{"compound": "bare buckled-dimer Si(100)-p(2×2) + F (16.9 nm⁻²)", "system": "recoil ejection of SiF3 from the surface, outward momentum normal to the surface imparted to the entire SiF3 moiety, attached via 1 Si–Si bond with its Si lying 0.67 Å beneath the topmost atom, 1.18 nm² simulation cell, 0 K", "method": "r2SCAN", "remark": "this method missed its lab check on differences between elements' cohesive energies", "rigid separation energy of neutral SiF3 from the surface (no atoms relaxed) [eV]": 2.94}